First-principles data

* ordered Ta$_{0.25}$Nb$_{0.75}$O$_{2}$ [Cmmm, orthorhombic], -0.5% uniaxial strain along [001]: PBE average DOS within approximately ±0.4 eV of the Fermi level 0.442 states/eV per atom
* AuCd2CuPb2 [F222], uniaxial strain ∥ [001]: -3%: PBE atomic volume 22.9 Å3/atom
* K4Br3Cl [Pm-3m]: PBE atomic volume 36.4 Å3/atom
* ordered Hf$_{0.75}$Zr$_{0.25}$Se$_{2}$, 2D sheet: PBE CBM depth below vacuum 5.02 eV